DFT results

compound, system, method, remark, result
gaseous SnH2, name: tin dihydride, ωB97M-V//ωB97X-D3(BJ), not checked against measurements, IP_vert 8.94 eV; adiabatic ionization potential (cation consists of loosely bound fragments) 7.72 eV; EA (vertical) 1.10 eV; adiabatic EA 1.14 eV; vertical detachment energy of the anion 1.12 eV
gaseous MgBr, name: magnesium monobromide, CCSD(T)//ωB97X-D3(BJ), not checked against measurements, IP_vert 7.66 eV; adiabatic ionization energy (AIE) 7.61 eV; EA (vertical) 1.54 eV; adiabatic EA 1.68 eV; vertical detachment energy of the anion 1.80 eV
gaseous GaH3(py), name: trihydrido(pyridine)gallium, r2SCAN-D4//ωB97X-D3(BJ), not checked against measurements, IP_vert 9.13 eV; adiabatic ionization energy (AIE) 8.26 eV; EA (vertical) 0.30 eV; adiabatic EA 0.73 eV; vertical detachment energy of the anion 0.91 eV
gaseous Mo(N2), name: (dinitrogen)molybdenum, CCSD(T)//ωB97X-D3(BJ), -, IP_vert 7.04 eV
gaseous InCl(NH3), name: amminechloroindium, r2SCAN-D4//ωB97X-D3(BJ), not checked against measurements, IP_vert 8.47 eV; adiabatic ionization energy (AIE) 8.01 eV; adiabatic electron affinity EA_ad (anion fragments into a weakly bound complex) 0.31 eV; VDE (anion optimizes to a loose complex of fragments) 0.76 eV
gaseous Ir(allyl)(CO)3, name: (allyl)tricarbonyliridium, r2SCAN-D4//ωB97X-D3(BJ), not checked against measurements, IP_vert 8.21 eV; adiabatic ionization energy (AIE) 7.69 eV; adiabatic electron affinity (rearranged anion) 0.93 eV; vertical electron detachment energy of the rearranged anion 1.67 eV
gaseous HfF(NMe2), name: (dimethylamido)fluorohafnium, B2GP-PLYP-D3(BJ)//ωB97X-D3(BJ), not checked against measurements, IP_vert 6.66 eV; adiabatic ionization energy (AIE) 6.45 eV; EA (vertical) 0.19 eV; adiabatic EA 0.32 eV; vertical detachment energy of the anion 0.44 eV
gaseous AlCl2(SMe), name: dichloro(methanethiolato)aluminium, B2GP-PLYP-D3(BJ)//ωB97X-D3(BJ), not checked against measurements, IP_vert 9.73 eV; adiabatic ionization energy (AIE) 9.29 eV; adiabatic EA 1.03 eV; vertical detachment energy of the anion 2.20 eV
gaseous TiH2Cl, name: chlorodihydridotitanium, ωB97M-V//ωB97X-D3(BJ), not checked against measurements, IP_vert 9.11 eV; IE_ad (rearranged cation structure) 7.41 eV; EA (vertical) 1.26 eV; adiabatic EA 1.61 eV; vertical detachment energy of the anion 1.89 eV
gaseous B(CO), name: carbonylboron, ωB97M-V//ωB97X-D3(BJ), not checked against measurements, IP_vert 9.82 eV; adiabatic ionization energy (AIE) 8.39 eV; EA (vertical) 1.75 eV; adiabatic EA 1.88 eV; vertical detachment energy of the anion 1.97 eV
gaseous MoO2ClI, name: chloroiododioxomolybdenum, ωB97M-V//ωB97X-D3(BJ), not checked against measurements, IP_vert 10.30 eV; adiabatic EA 2.95 eV
gaseous ReF4, name: rhenium tetrafluoride, r2SCAN-D4//ωB97X-D3(BJ), not checked against measurements, IP_vert 10.49 eV; adiabatic ionization energy (AIE) 9.56 eV; EA (vertical) 2.73 eV